DFT results

SSe7W4, Sb_{W} (next to 6 Se) in a sheet, doped with 25% antimony / LAK (remark: doubtful) / net spin moment of the cell 1 μB / largest spin moment on one atom 0.362 μB
Cd2Mg2STe3 (Pmm2), Ga_{Cd} (next to 4 Te), sublattice concentration 1/8 / HSE06+D3(BJ) (remark: doubtful) / net spin moment of the cell 1 μB